DFT results

ZnCa2P2 (space group Cmc2_1) by DFT (r2SCAN) -> net spin moment 0.00 μ_B/atom
SbF3 (antimony trifluoride) (space group Imm2) by r2SCAN+D3 -> net spin moment 0.00 μ_B/atom
IrNaCs2F6 (space group Fm-3m) by r2SCAN+rVV10 -> net spin moment 0.00 μ_B/atom
BeZnGe2N4 (space group Pmn2_1) by r2SCAN+rVV10 -> net spin moment 0.00 μ_B/atom